Within r²SCAN on r²SCAN+rVV10 geometries, a Cl atom (in BCl2; bonded to B; one of 2 alike) of reacted BCl3 (split into BCl2HO (with OH from the slab, with no bond to the surface) and Cl (on Ge)) on Ge(100)-(2×1) with one OH and one H coadsorbed on each dimer in a non-alternating arrangement along the row (coverage 0.78 × 10¹⁴ cm⁻²) (remark: other products may be lower) is found to have a Bader charge of Cl (ground state) of -0.72 e, a Bader charge of Cl (with the core hole, counting its charge) of 0.06 e, an adsorbate's gain of Bader electrons with the core hole (which overstates the charge transfer) of 0.17 and a range of the initial-state Cl 2p3/2 shifts over the like atoms (highest less lowest) of 0.06 eV. The reaction 1/2 O2(g) → O(surface) on O-covered Au(111) at a coverage of 6.9 O atoms/nm², starting from the clean surface (0.87 nm² surface cell) was studied in r²SCAN+rVV10 (remark: this method missed its lab check; a rebuilt layer, which a real surface needn't reach), where its mean reaction energy (from zero up to this coverage) equals -0.19 eV and its mean reaction energy (from 4.6 per nm² up to this coverage) equals -0.30 eV.